tetragonal Mo3Al4 [I4/mmm, #139] by r2SCAN+rVV10 => electronic density of states near the Fermi level (within about 0.2 eV) 0.615 states/eV per atom
hexagonal ScCo3B2 [P6/mmm, #191], shear strain of +2.25% between the [11-20] and [0001] directions by TPSS => electronic density of states near the Fermi level (within about 0.2 eV) 0.515 states/eV per atom
Ti3MnPd4 [P4/mmm] by MS-PBEl => electronic density of states near the Fermi level (within about 0.2 eV) 0.561 states/eV per atom
trigonal VMoSiC3 [P3m1, #156] by r²SCAN => electronic density of states near the Fermi level (within about 0.2 eV) 0.460 states/eV per atom
RuNiCu [Imm2], at 5 GPa by GGA-PBEsol => electronic density of states near the Fermi level (within about 0.2 eV) 1.462 states/eV per atom, average Fermi velocity 2.096 10⁵ m/s
tetragonal ScTiAg4 [P4/mmm, #123] by GGA-PBEsol => electronic density of states near the Fermi level (within about 0.2 eV) 0.453 states/eV per atom, spin polarisation near the Fermi level 15.76 %, maximum spin magnetic moment on a single atom 0.367 Bohr magnetons
Hf2Zr2Al3 [P6/mmm], +2% biaxial strain in the (0001) plane by DFT-LDA => electronic density of states near the Fermi level (within about 0.2 eV) 0.525 states/eV per atom
tetragonal PdCu2Si [I-4m2, #119] by WC => electronic density of states near the Fermi level (within about 0.2 eV) 0.391 states/eV per atom
cubic Fe7Ni [Fm-3m, #225] by HSE (remark: not the ground state) => electronic density of states near the Fermi level (within about 0.2 eV) 0.589 states/eV per atom, spin polarisation near the Fermi level -58.97 %, maximum spin magnetic moment on a single atom 3.221 Bohr magnetons
PdPb [Cmcm] by r²SCAN => electronic density of states near the Fermi level (within about 0.2 eV) 0.512 states/eV per atom, average Fermi velocity 8.257 10⁵ m/s, G_Hill 23.69 GPa, E_Hill 65.50 GPa, Poisson's ratio (Voigt–Reuss–Hill average) 0.383, polycrystalline longitudinal sound velocity 3.250 km/s
HgSiSe [P3m1], at 3 GPa by HSE => electronic density of states near the Fermi level (within about 0.2 eV) 0.244 states/eV per atom, average Fermi velocity 10.09 10⁵ m/s
monoclinic W4CuAgGa2 [Pm, #6], (001) biaxial strain, ε = -1.5% by optPBE-vdW => electronic density of states near the Fermi level (within about 0.2 eV) 0.447 states/eV per atom